Computed values

SnSc2MgO6 (space group P-6m2, #187); SevenNet-0 (machine-learned potential); G_VRH 43.90 GPa; E_Hill 120.0 GPa; C11 204.5 GPa; C12 158.9 GPa; C13 102.9 GPa; C33 214.5 GPa